First-principles data

With LAK, we obtain for WTiSe4 [P-6m2] (remark: doubtful: it includes the strain energy of another functional's geometry) a ΔH_f of -0.74 eV per atom.